Within DFT (r2SCAN), CoSc₂Zn in #123 is found to have a largest local moment of 1.38 Bohr magnetons, a magnetic polarization J of 0.00 T, an absolute spin polarisation at the Fermi level of 0.00 % and an energy gain of the FM state over the most stable alternative spin configuration of -12 meV per magnetic atom.

Within hybrid DFT (HSE06), C3N4 in P63/m is found to have a calculated minimum vertical gap between the valence and conduction bands of 5.10 eV.

The (101̄7) surface of Al₂CNOSc in #166 was studied in DFT (r2SCAN) (remark: may be polar), where its surface energy σ equals 2.09 J/m².

Within r2SCAN+rVV10, OSiSr₃ in #62 is found to have a G of 37 GPa and a Young's modulus of elasticity of 90 GPa.

Sc4P3Te in R-3m was studied in the RPA on the volume (on r2SCAN's orbitals), where its V_RPA equals 20.09 A^3/atom.

Within r2SCAN+rVV10, AsHfTe in #71 is found to have a G of 69.3 GPa.

Within DFT (r2SCAN), Be₃Mn in #123 is found to have a K_0 of 123 GPa.

The (001) surface of AuSc₂ in #62 was studied in DFT (r2SCAN), where its WF equals 3.02 eV.

Within DFT (r2SCAN), AlCd₂CuSe₄ in #121 is found to have a G of 21 GPa and a Young's modulus of elasticity of 56 GPa.

B1 SrTe was studied in r2SCAN+rVV10, where its magnetic moment equals 0.00 μB/atom.

Within DFT (r2SCAN), the (100) surface of Ba₂O₁₃Ti₆ in #12 (remark: may be polar) is found to have a surface energy σ of 0.94 J/m².

CdMg₂S₄Zn in #31 was studied in r2SCAN+rVV10, where its cell volume per atom equals 22.3 A^3/atom.

Fe₄MgO₈Zn in #160 was studied in r2SCAN+U, where its ΔE_f equals -1.90 eV/atom.

AlB₂InO₆ in #148 was studied in the RPA on formation and cohesion (on r2SCAN's orbitals) (remark: from fcc In), where its E_f (RPA) equals -2.68 eV/atom.

Within DFT (r2SCAN), the (101̄4) surface of Co₃Ge₂Mn in #164 is found to have a surface energy σ of 1.56 J/m².

FeCrO3 in R-3 was studied in DFT (r2SCAN), where its cell volume per atom equals 9.8 A^3/atom.

quadruple perovskite CaCu₃O₁₂Ti₄ was studied in DFT (r2SCAN), where its ρ equals 5.06 g/cm3, its energy relative to the most stable decomposition products equals 11 meV atom⁻¹ and its cohesion energy equals 5.91 eV/atom.

CrF₅Zn in #15 (start: HSE06) was studied in G₀W₀@HSE06, where its E_g (G0W0/HSE06) equals 7.60 eV, its G0W0/HSE06 lowest spin-allowed direct bandgap equals 7.72 eV, its spin splitting of the conduction band edge (HSE06+G0W0) equals 0.00 eV and its energy separation between spin-up and spin-down valence band maxima from one-shot GW on HSE06 equals 0.00 eV.

Within DFT (r2SCAN), the (101) surface of As₂MoNi₄ in #136 (no spin) (remark: perhaps lowered by a distortion) is found to have a surface energy σ of 1.23 J/m².

Within diffusion Monte Carlo on cohesion (with LDA's fixed nodes), BaMgNa₂O₈P₂ in #147 is found to have a DMC cohesive energy of 5.35 eV/atom.

Al₂O₅V in #63 (bands: r2scan, kelvin: 600) was studied in r2SCAN+DMFT on the frontier bands at 600 K, paramagnetic, where its band gap in the paramagnetic state (frontier-band DMFT) equals 3.0 eV and its screened local moment along a single axis in paramagnetic frontier-band DMFT equals 1 Bohr magnetons.

Within PBEsol+DMFT at 600 K with a fixed double counting, FeGa in #166 is found to have a smaller of the magnetic-ion shares of the valence and conduction band edge states in DMFT, taken as 0 when no gap exists or a wide band sets it of 0.00 % and a DMFT lasting moment m averaged over the Fe sites of 1.41 Bohr magnetons.

P₂Se₂Te in #12 was studied in r2SCAN+rVV10, where its ρ equals 4.70 g/cm3, its energy relative to the most stable decomposition products equals 107 meV atom⁻¹ and its cohesion energy equals 2.96 eV/atom.

Within DFT (r2SCAN), Ba₃F₂O₅Y₂ in #139 is found to have a ΔE_f of -3.58 eV/atom.